Computed values

Crystal  System  Method  Remark  Result
cyclo[CH(O)CHCH2CH2CHCH]* → cyclo[CH(O)CHCHCH2CHCH]* + H* on Ir(100)  -  harmonic transition-state theory on optB88-vdW//rev-vdW-DF2  the same calculation in rev-vdW-DF2 missed its lab check on barriers  log10(k_f/s⁻¹) at 200 °C 8.8; log10(k_f/s⁻¹) at 300 °C 9.5; log10(k_f/s⁻¹) at 400 °C 10.0; lg(k_rev/s⁻¹) at 300 °C, site-normalised, unit coverages 4.4
Ta(CH3O)3(NH2)* + CH3O* formation from Ta(CH3O)4(NH2)* on the (10-11) plane of ε-TaN with a terminating N layer  -  harmonic transition-state theory on r2SCAN+rVV10//rev-vdW-DF2  the same calculation in rev-vdW-DF2 missed its lab check on barriers; a bond is so stretched that an adsorbate may be little more than its pieces  log10(k_f/s⁻¹) at 200 °C 11.9; log10(k_f/s⁻¹) at 300 °C 12.1; log10(k_f/s⁻¹) at 400 °C 12.2
reaction MoH2Cp2* → MoH2(Cp)* + (Cp)* on Si-terminated tetragonal MoSi2(112) precovered with 7.3 H per nm²  cell cross-section 1.65 nm^2  harmonic transition-state theory on rev-vdW-DF2  this method missed its lab check on clean surfaces' barriers; the surface itself rearranges; the layer rearranges into a higher form than its reference, and a lower one may exist; DFT didn't follow the whole path; may be too fast, as any rise to the separated fragments isn't counted  log10(k_f/s⁻¹) at 200 °C -11.1; log10(k_f/s⁻¹) at 300 °C -7.0; log10(k_f/s⁻¹) at 400 °C -4.1; log10 of the reactive sticking coefficient at 300 °C, neglecting site blocking by the layer -12.5
the reaction Ru(Me-amd)2(CO)2* → Ru(Me-amd)2(CO)* + CO* on Ru(10-15) precovered with 5.9 Al per nm²  1.69 nm² cell, Me-amd: N,N'-dimethylacetamidinate  harmonic transition-state theory on optB88-vdW//rev-vdW-DF2  the same calculation in rev-vdW-DF2 missed its lab check on clean surfaces' barriers; only an estimate, as no saddle converged; may be too fast, as any rise to the separated fragments isn't counted; further bonds break past the saddle  log10(k_f/s⁻¹) at 200 °C 9.5; log10(k_f/s⁻¹) at 300 °C 10.2; log10(k_f/s⁻¹) at 400 °C 10.7; log10 of the reactive sticking probability at 300 °C 0.0